First-principles data

57HfO2–43ZrO2 glass (mol%)
functional: r2SCAN with HSE06's shift
remark: a learned potential made the glass
theoretical Tauc gap: 5.18 eV
refractive index at 633 nm: 2.161

Hf0.8Y0.12Sr0.08O1.697N0.108 glass
functional: r2SCAN with HSE06's shift
remark: a learned potential made the glass
theoretical Tauc gap: 4.61 eV
refractive index at 633 nm: 2.065

71.9SnO2–12.4Al2O3–10.1SiO2–5.6ZrO2 glass (mol%)
functional: r2SCAN with HSE06's shift
remark: a learned potential made the glass
theoretical Tauc gap: 3.02 eV
refractive index at 633 nm: 1.965

74.2SiO2–17P2O5–8.8Al2O3 glass (mol%)
functional: r2SCAN with HSE06's shift
remark: a learned potential made the glass
theoretical Tauc gap: 7.56 eV
refractive index at 633 nm: 1.490

Ge25Sn12Te63 glass
functional: r2SCAN with HSE06's shift
remark: a learned potential made the glass; this method failed a lab check: Tauc gap, between like materials
theoretical Tauc gap: 0.278 eV

59.3HfO2–13.4Al2O3–24.4SiO2–2.9Ta2O5 glass (mol%)
functional: r2SCAN with HSE06's shift
remark: a learned potential made the glass
theoretical Tauc gap: 5.51 eV
refractive index at 633 nm: 1.878

34.4Ta2O5–29.5Sc2O3–36.1HfO2 glass (mol%)
functional: r2SCAN with HSE06's shift
remark: a learned potential made the glass
theoretical Tauc gap: 4.91 eV
refractive index at 633 nm: 2.111

Si0.61Ca0.15Mg0.13B0.11O0.748N0.612 glass
functional: r2SCAN with HSE06's shift
remark: a learned potential made the glass
theoretical Tauc gap: 5.07 eV
refractive index at 633 nm: 1.762

48.4HfO2–41.8ZrO2–9.9Y2O3 glass (mol%)
functional: r2SCAN with HSE06's shift
remark: a learned potential made the glass
theoretical Tauc gap: 5.20 eV
refractive index at 633 nm: 2.115

29.4Al2O3–52.9HfO2–17.6Nb2O5 glass (mol%)
functional: r2SCAN with HSE06's shift
remark: a learned potential made the glass
theoretical Tauc gap: 4.24 eV
refractive index at 633 nm: 2.007

53HfO2–38.9GeO2–8.1Al2O3 glass (mol%)
functional: r2SCAN with HSE06's shift
remark: a learned potential made the glass
theoretical Tauc gap: 5.11 eV
refractive index at 633 nm: 1.914

amorphous Al65Na35 oxide
functional: r2SCAN with HSE06's shift
remark: a learned potential made the glass
theoretical Tauc gap: 5.09 eV
refractive index at 633 nm: 1.578

amorphous As21Se79
functional: r2SCAN with HSE06's shift
remark: a learned potential made the glass; this method failed a lab check: Tauc gap, between like materials
theoretical Tauc gap: 1.52 eV

52.9SiO2–25.7B2O3–21.3Y2O3 glass (mol%)
functional: r2SCAN with HSE06's shift
remark: a learned potential made the glass
theoretical Tauc gap: 6.57 eV
refractive index at 633 nm: 1.669

63.9Ta2O5–36.1SiO2 glass (mol%)
functional: r2SCAN with HSE06's shift
remark: a learned potential made the glass
theoretical Tauc gap: 4.82 eV
refractive index at 633 nm: 1.974

21.2Nb2O5–15.8TiO2–63TeO2 glass (mol%)
functional: r2SCAN with HSE06's shift
remark: a learned potential made the glass
theoretical Tauc gap: 3.60 eV
refractive index at 633 nm: 2.210

Sn10Si5S85 glass
functional: r2SCAN with HSE06's shift
remark: a learned potential made the glass; this method failed a lab check: Tauc gap, between like materials
theoretical Tauc gap: 1.26 eV

63.1SiO2–22.5MgO–7P2O5–7.5GeO2 glass (mol%)
functional: r2SCAN with HSE06's shift
remark: a learned potential made the glass
theoretical Tauc gap: 5.88 eV
refractive index at 633 nm: 1.536

amorphous Si60Al21Zr10B9 oxynitride with 16% N
functional: r2SCAN with HSE06's shift
remark: a learned potential made the glass
theoretical Tauc gap: 4.94 eV
refractive index at 633 nm: 1.659

Hf0.55Al0.45O1.121N0.436 glass
functional: r2SCAN with HSE06's shift
remark: a learned potential made the glass
theoretical Tauc gap: 4.18 eV
refractive index at 633 nm: 2.134

amorphous La40Zr40Hf20 oxynitride with 7% N
functional: r2SCAN with HSE06's shift
remark: a learned potential made the glass
theoretical Tauc gap: 4.08 eV
refractive index at 633 nm: 2.155

amorphous Ta64Mg36 oxide
functional: r2SCAN with HSE06's shift
remark: a learned potential made the glass
theoretical Tauc gap: 4.84 eV
refractive index at 633 nm: 1.985

30.7Al2O3–39.2ZrO2–19.6HfO2–10.5SiO2 glass (mol%)
functional: r2SCAN with HSE06's shift
remark: a learned potential made the glass
theoretical Tauc gap: 5.50 eV
refractive index at 633 nm: 1.908

Si0.66Al0.17Y0.17O0.75N0.72 glass
functional: r2SCAN with HSE06's shift
remark: a learned potential made the glass
theoretical Tauc gap: 4.66 eV
refractive index at 633 nm: 1.895